{"compound": "half-Heusler BiNiSc", "space_group": "F-43m, cubic", "system": "-2.4% biaxial strain in the (001) plane, other dimensions held", "method": "PBEsol", "E(ε) − E(0) [meV atom⁻¹]": 18.98, "⟨σ∥⟩ (tension positive) [GPa]": -6.732}